DFT results

1. Ni2CoPtAl4 (P4/mmm), using the Ru2CoPtAl4 cell parameters: DFT-r2SCAN mean distance to the nearest neighbour 2.545 Å, mean distance from the Ni site to its 14 nearest neighbours 2.724 Å
2. Sc2InGa2N5 (R-3m), +2.25% biaxial strain parallel to (0001), zero out-of-plane strain: DFT-PBE mean distance to the nearest neighbour 2.244 Å, shortest distance from In to its first shell of neighbours 2.353 Å, longest distance from In to its first shell of neighbours 2.353 Å
3. Li5Nb4O8 (F-43m): DFT-PBE (remark: doubtful: the cells may differ in a second way, such as a distortion that only some of them made, so their differences needn't come from the stated change) mean distance to the nearest neighbour 1.978 Å, lattice constant a 8.662 Å, mean distance from the Nb site to its 6 nearest neighbours 2.196 Å
4. ScSbSe2Te, sheet, ε_biax = +2% in plane: DFT-PBE mean distance to the nearest neighbour 2.837 Å, height between the outermost atoms 6.535 Å, shortest distance from Sb to its first shell of neighbours 2.962 Å, longest distance from Sb to its first shell of neighbours 3.058 Å
5. GeSb2Se2Te2, sheet: DFT-PBE mean distance to the nearest neighbour 2.876 Å, height between the outermost atoms 10.95 Å, lattice constant a 4.134 Å, mean distance from the Sb site to its 6 nearest neighbours 3.037 Å
6. YPd2Si2 (I4/mmm), on the lattice of YNi2Si2: DFT-PBEsol mean distance to the nearest neighbour 2.402 Å, mean distance from the Pd site to its 4 nearest neighbours 2.340 Å
7. YSc5N6 (P-3m1), +2.4% biaxial strain parallel to (0001), zero out-of-plane strain: DFT-PBEsol mean distance to the nearest neighbour 2.298 Å, shortest distance from N to its first shell of neighbours 2.290 Å, longest distance from N to its first shell of neighbours 2.384 Å
8. cubic potassium trifluorocobaltate(II), using the KCrF3 cell parameters: DFT-PBEsol mean distance to the nearest neighbour 2.232 Å, mean distance from the Co site to its 6 nearest neighbours 2.062 Å
9. nickel monoxide (R-3m), +2.4% biaxial strain parallel to (11-20), zero out-of-plane strain: DFT-PBEsol mean distance to the nearest neighbour 2.085 Å, shortest distance from Ni to its first shell of neighbours 2.085 Å, longest distance from Ni to its first shell of neighbours 2.109 Å
10. cadmoindite (cadmium thioindate), using the MgIn2S4 cell parameters: DFT-PBEsol mean distance to the nearest neighbour 2.523 Å, mean distance from the Cd site to its 4 nearest neighbours 2.494 Å
11. ordered Ga0.25Al0.75N (R-3m), +1.5% biaxial strain parallel to (11-20), zero out-of-plane strain: DFT-PBE mean distance to the nearest neighbour 2.066 Å, shortest distance from Al to its first shell of neighbours 2.053 Å, longest distance from Al to its first shell of neighbours 2.085 Å
12. RuCu3 (P4/mmm), +3% shear strain between [110] and [001]: DFT-PBEsol mean distance to the nearest neighbour 2.500 Å, shortest distance from Cu to its first shell of neighbours 2.490 Å, longest distance from Cu to its first shell of neighbours 2.675 Å